- the reaction Ni(CH2CHCH2)2* → Ni(CH2CHCH2)(CH2CHCH)* + H* on Ni-terminated δ-Ni2Si(100) (axes b < a < c) precovered with 6.7 CH3 per nm², 1.05 nm² cell: rev-vdW-DF2 (remark: this method missed its lab check on clean surfaces' barriers; the surface itself rearranges; the layer rearranges into a higher form than its reference, and a lower one may exist; getting through the layer probably has a higher barrier) intrinsic activation energy of the surface step, from the adsorbed reactant 0.88 eV, apparent activation energy relative to the gas-phase reactant 0.40 eV
- TaN (No. 189), Ti diffusing interstitially: r2SCAN meta-GGA (remark: not checked against measurements; may not be converged with the cell's size) solution energy at the highest saddle point, relative to bulk Ti 9.56 eV
- CoSi as a non-crystalline solid, melt-quench structure, FM start, frozen ions, spin-up and spin-down conductivities added: LDA + Kubo-Greenwood on PBEsol geometries (remark: the same calculation in PBEsol missed its lab check on glasses; spin mixing could raise it; the true value may be far higher, owing to localization; a learned potential made the glass) residual electrical resistivity 275 micro-ohm cm
- homogeneous gas reaction Ta(CH₃)₃Cl₂ + GeH₂ → Ta(GeH₂Cl)(CH₃)₃Cl (bond insertion): CCSD(T)//ωB97X-D3(BJ) (remark: the same calculation in ωB97M-V missed its lab check on transition metals' reaction enthalpies; the bond is only partly broken in the product) reaction enthalpy ΔHr (298 K) -111.3 kJ/mol